1. Hf2Ti6C5 [Cm], neutral Ti vacancy (site 3 of 4), 26-atom cell, from the pure elements: HSE06 (remark: doubtful: it includes the strain energy of another functional's geometry) formation enthalpy 6.4 eV